Computed values

crystal; space group; system; functional; remark; result
Sr2Y6SbSe7; Fm-3m; wavelength: 555, thickness: 200; GGA-PBEsol; -; "colour coordinate b* -12; metric chroma (C*) 12; flat-surface absorptance averaged over the solar spectrum 54 %; light transmittance τv of a layer of thickness 200 nm under daylight illumination 3 %; hyperbolic bandwidth 0.00 eV; difference in reflectivity between polarization directions at a wavelength of 555 nm 0 points"
MnTiGeO5; P-1; -; HSE06, on the structure from r²SCAN+U, of the electrons alone, at long wavelengths; -; "n 2.038; birefringence Δn 0.142"
V13O16; Fmm2; -; SCAN; the magnetic order is undecided; magnetic moment per atom 0.2 Bohr magnetons per atom
NbTc2Ge; Fm-3m; -; r²SCAN; -; computed band-gap energy 0.0 eV
LuHfN2; I41/amd; -; r²SCAN; -; "shear modulus 179 GPa; Young modulus 429 GPa"
YCuO3; Cmme; -; r²SCAN+U; -; "calculated density 5.43 g/cc; decomposition energy (negative if stable) 103 meV per atom"
In4GeAs3; I-42m; -; r²SCAN+rVV10; -; magnetic moment per atom 0.0 Bohr magnetons per atom
Hf5FeOs2O; P4/mmm; -; r²SCAN; -; "calculated density 15.48 g/cc; decomposition energy (negative if stable) 95 meV per atom; cohesive energy Ec 7.15 eV atom⁻¹; electronic DOS g(EF) 0.32 per eV per atom"
Au2HgAsP; Cmc21; -; r²SCAN+rVV10; -; "calculated density 10.42 g/cc; decomposition energy (negative if stable) 21 meV per atom; cohesive energy Ec 3.07 eV atom⁻¹"
CuNi5S4; C2; spin-orbit: if heavy; r²SCAN; -; "ρph(300 K) along the best-conducting direction (r2SCAN, SOC-corrected where applicable) 25.37 uOhm cm; ratio of worst-direction to best-direction resistivity in r2SCAN, after any SOC correction 1.42; phonon contribution to the resistivity at 77 K from Ziman's formula with the r2SCAN functional and any spin-orbit coupling (SOC) correction 3.29 uOhm cm; d ln ρe-ph/dT at T = 300 K (r2SCAN, SOC-corrected where applicable) 0.392 % per K; electron Drude lifetime τD at T = 300 K from r2SCAN, with spin–orbit correction if any 19.6 fs; plasma energy ħω_p calculated with r2SCAN, including any SOC shift 2.88 eV"
Cs2Au3; Immm; -; rev-vdW-DF2; -; "calculated density 9.06 g/cc; decomposition energy (negative if stable) -2 meV per atom; electronic DOS g(EF) 0.22 per eV per atom"
PtBe4Al; P63mc; (10-11) surface plane; r²SCAN; -; γ_surf 1.6 J m-2
Li2Lu2Y4N7; R3m; -; r²SCAN; -; volume per atom 13 Å^3/atom
Tl2CuZnScTe4; R3m; temperature: 300; r²SCAN; -; "κL along the highest-κ direction at 300 K (r2SCAN, BTE) 0.98 W/m·K; mean κ_lat at 300 K with no phonon–isotope scattering (r2SCAN phonon BTE) 0.77 W/m·K; Γ_4ph/Γ_total of heat-carrying phonons at 300 K (r2SCAN, BTE) 22.1 %; Λ50 at 300 K (phonon BTE, r2SCAN) 5.4 nm; r2SCAN phonon thermal conductivity in the a direction at 300 K from Boltzmann transport theory 0.98 W/m·K; BTE-calculated b-direction phonon thermal conductivity κph at 300 K in r2SCAN 0.98 W/m·K"
AlW(BO3)2; R-3; -; r²SCAN+U; -; volume per atom 9 Å^3/atom
Ba3SiTe4Br2; Cmc21; -; HSE06; -; computed band-gap energy 2.5 eV
MgSn3; Pm-3m; -; r²SCAN; -; ΔEf 0.1 eV atom⁻¹
kesterite-type CuZn2InS4; -; -; HSE06; -; volume per atom 21 Å^3/atom
KTlBi2Te4; R-3m; temperature: 600, bands: hse06, carriers: holes, doping: 19; strained cells' levels (r²SCAN, without spin-orbit coupling); -; hole deformation potential 2.6 eV
CuAu4Sn; R3; -; r²SCAN; -; "shear modulus 18 GPa; Young modulus 50 GPa"
Li2Pt3Ge; P-3m1; -; r²SCAN; -; volume per atom 13 Å^3/atom
Fe6Ga2GeAsTe6; P3m1; double counting: fixed, bands: r2scan, kelvin: 600, wavelength: 5000; r²SCAN+DMFT at 600 K with no U on the anions and a fixed double counting; -; "Eg from paramagnetic DMFT optics 0.0 eV; R(5000 nm) from DMFT 70 %; α_DMFT(λ = 5000 nm) 15.5 per μm; optical spectral weight ratio SW_DMFT/SW_band (0.5 eV cutoff) 73 %; flat-surface solar absorptivity calculated by DMFT 58 %; visible light transmittance of a 10 nm metal film (DMFT) 41 %"
CsRbSnBrCl5; Imm2; -; r²SCAN; -; magnetic moment per atom 0.0 Bohr magnetons per atom
B-type Sc2O3; -; -; a fit to the RPA's screening (on r²SCAN's bands); -; inverse range of the dielectric screening 1.47 Å⁻¹